PBEsol on HSE06 geometries gives Zr on Hf's site next to a vacancy of O in HfO2 [Pca21] (charge +1, spin 1/2, on the O site with 3 Hf at a mean 2.10 Å, about C1 symmetry, nucleus: Hf with 6 O at 2.03 to 2.18 Å, 3.88 Å from the atom with the most spin) (remark: the electron may be partly the host's own) a Voronoi spin population of the atom of 0.179 electrons.